First-principles data

Compound, Space group, System, Functional, Remark, Result
Ni₄Pd, -, "thin film exposing the (110) face, approximately 9 Å thick, {100} in cubic notation", DFT (PBEsol), -, density of states within about 0.2 eV of the Fermi level 1.688 states/eV per atom; spin polarisation near the Fermi level -77.22 %; largest spin moment on one atom 0.815 μB
Al₄CuRh₅ (110) surface, P4/mmm, thickness t = 6.3 Å, HISS, -, density of states within about 0.2 eV of the Fermi level 0.373 states/eV per atom
Zr₆CO₂, -, "thin film exposing the (101̄0) face, about 15 Å thick, orientation given in the ordered crystal's axes, with selenium in place of the outermost oxygen", HSE06 hybrid DFT, -, density of states within about 0.2 eV of the Fermi level 0.598 states/eV per atom
Ga₂Ag₂MgSr (112̄0) surface, P3̄m1, thickness t = 9.0 Å, AM05, doubtful, density of states within about 0.2 eV of the Fermi level 0.489 states/eV per atom
Bi₂CoLa₄ (100) surface, I4/mmm, thickness t = 9.9 Å, SOGGA, -, density of states within about 0.2 eV of the Fermi level 1.036 states/eV per atom
Al₂GaTi₃, -, "thin film exposing the (100) face, ~8 Å thick ({112} of the parent tetragonal lattice)", WC+SOC, -, density of states within about 0.2 eV of the Fermi level 1.226 states/eV per atom
SrPd2Ge2, I4/mmm, "(100) surface, 6.6 Å film", r2SCAN meta-GGA, -, density of states within about 0.2 eV of the Fermi level 0.499 states/eV per atom
Al₄FeY (001) surface, Pmma, thickness t = 6.7 Å, DFT (PBEsol), -, density of states within about 0.2 eV of the Fermi level 0.827 states/eV per atom
NiCa₂ (100) surface, Cmcm, thickness t = 8.3 Å, r2SCAN+rVV10, -, density of states within about 0.2 eV of the Fermi level 0.823 states/eV per atom
FeCo4, I4/m, "(101) surface, 7.6 Å film", r2SCAN+rVV10, -, density of states within about 0.2 eV of the Fermi level 0.785 states/eV per atom; spin polarisation near the Fermi level -70.24 %; largest spin moment on one atom 3.122 μB
Ga₂InSb₃ (110) surface, C222₁, thickness t = 12.0 Å, r2SCAN meta-GGA, -, density of states within about 0.2 eV of the Fermi level 0.378 states/eV per atom
Bi₃Pd₂Sr₂, C2/m, -, r2SCAN meta-GGA, -, density of states within about 0.2 eV of the Fermi level 0.474 states/eV per atom
Ga₂Pt₂SrBa, P3̄m1, -, OFR2, -, density of states within about 0.2 eV of the Fermi level 0.562 states/eV per atom
PtRuP, -, "thin film exposing the (110) face, approx. thickness 8 Å, Ni instead of the outermost Pt", HSE06 hybrid DFT, -, density of states within about 0.2 eV of the Fermi level 0.408 states/eV per atom
BiZrHfSb (112̄0) surface, P3̄m1, thickness t = 6.2 Å, r2SCAN meta-GGA, -, density of states within about 0.2 eV of the Fermi level 0.513 states/eV per atom
MgLa2P2, -, "(100) film, about 12 Å thick (on the ordered crystal's own axes)", DFT-LDA, -, density of states within about 0.2 eV of the Fermi level 0.450 states/eV per atom